Calculated properties

rhombohedral InHf2(PO4)3 (R-3c, #167)
functional: r²SCAN
energy spacing of the two uppermost valence bands: 0.00 eV

HfNbCu2Sn4 (P4mm)
functional: r²SCAN
ħω_p: 2.59 eV
root-mean-square Fermi velocity: 4.66 ×10⁵ m/s
electrical resistivity times electron MFP: 36.6 ×10⁻¹⁶ Ω m²
minimum plasma energy ħω_p: 1.80 eV
plasma frequency along the direction where it is highest: 2.91 eV
ρλ product along the best axis: 29.5 ×10⁻¹⁶ Ω m²

AgSbF6 (R-3)
functional: r²SCAN
ab-plane effective electron mass: 0.67 m_e
m_e* along c: 0.60 m_e

monoclinic rubidium zinc phosphate (P2_1, #4)
functional: r²SCAN
avg. Bader vol. (Rb): 26.3 Å^3
avg. Bader vol. (Zn): 10.9 Å^3
avg. Bader vol. (P): 2.8 Å^3
avg. Bader vol. (O): 16.6 Å^3

Li3Au (Fm-3m)
functional: r²SCAN
Fermi-level DOS including spin-orbit effects: 0.31 per eV per atom

TiSeS (R3m)
functional: r2SCAN+rVV10
V/N: 21 Å3/atom

FeCoGe4 (Cmmm)
functional: r²SCAN
unscreened Drude plasma energy: 2.74 eV
smallest principal Drude plasma energy ħω_p: 2.17 eV
position of the lowest plasmon resonance: 17.96 eV
fraction of incident sunlight absorbed by an opaque specimen: 56 %
visible light transmittance of a 10 nm film: 24 %
energy width ΔE of the hyperbolic window: 0.10 eV

hexagonal Mg5Ir2 (P6_3/mmc, #194)
functional: r²SCAN
lightness (L*): 78
CIELAB a*: 2
b* value: 1
C* (CIELAB color): 2

monoclinic VSbSe (C2/m, #12)
functional: r2SCAN+rVV10
V/N: 23 Å3/atom

BaCaMg2In2 (P-3m1)
functional: r²SCAN
Ba 5p PDOS per atom integrated over occupied states: 6.0
occupied Ba 5p band centre relative to E_F: -14.09 eV
In 5s PDOS per atom integrated over occupied states: 1.6
occupied In 5s band centre relative to E_F: -5.37 eV
In 5p PDOS per atom integrated over occupied states: 3.6
occupied In 5p band centre relative to E_F: -1.35 eV

hexagonal cesium lithium molybdate (P6_3, #173)
functional: r²SCAN
valence-band hole effective mass within the ab plane: 40 m_e
effective mass of holes in the c direction: 3.8 m_e

monoclinic PbSn5Cl12 (C2/m, #12)
functional: r2SCAN+rVV10
bandgap calculated with spin–orbit coupling (SOC): 2.27 eV